Q: What does DFT (PBEsol) give for aluminum-vacancy-assisted migration of aluminum-site palladium in Al (path: the lowest for long-range travel) (remark: a rival form or path lies close; this method missed its lab check)?
A: The migration energy Em at ΔV/V0 = -1.5% (hydrostatic) is 0.969 eV, the migration energy Em at ΔV/V0 = +1.5% (hydrostatic) is 0.889 eV, the minimum hopping barrier among orientations at ε_biaxial = -2% in the (111) plane is 0.930 eV, the minimum hopping barrier among orientations at ε_biaxial = +2% in the (111) plane is 0.843 eV, the migration energy at -1% strain under uniaxial stress along [100], most favorable orientation is 0.940 eV and the migration energy at +1% strain under uniaxial stress along [100], most favorable orientation is 0.899 eV.

Q: What does transition-state theory on optB88-vdW//r2SCAN+rVV10 give for tricarbonyl(trimethylenemethane)ruthenium adsorbed on a full inhibitor layer of 3-hexyne (bound by hexyne → C6H9* + H*; 2.6 per nm²) on bare C54-TiSi2(001) (1.57 nm² cell, gas at 10 Pa) (remark: not checked against measurements; the slab has a lower form; with estimated vibrations)?
A: The log10 θ_mol,eq (fractional, non-reactive) at 250 °C is -8.3.